First-principles data

Al$_{3}$PAs$_{2}$ (I$\bar{4}$m2) was studied in PET-OMAD-S (machine-learned potential), where its lowest optical phonon frequency at Γ (imaginary shown as negative) equals 83.19 cm⁻¹.